Calculated properties

With PBEsol+DMFT, we obtain for W_Co in B2 CoFe (sublattice concentration 1/16) a largest screened d-shell local moment in the paramagnetic phase of 2.277 Bohr magnetons and a largest instantaneous d-shell moment m_inst of 2.597 Bohr magnetons.